formula; case; theory; net Hirshfeld charge on the Mg atom [e]; least positive Hirshfeld charge on one methylamido ligand [e]; most positive Hirshfeld charge on one methylamido ligand [e]; Hirshfeld ρs(Mg); lowest Hirshfeld spin population on one methylamido ligand; highest Hirshfeld spin population on one methylamido ligand
gaseous Mg(NHMe)2⁺; doublet, cation of: bis(methylamido)magnesium; ωB97X-D3(BJ); 0.87; -0.25; 0.38; 0.03; 0.02; 0.96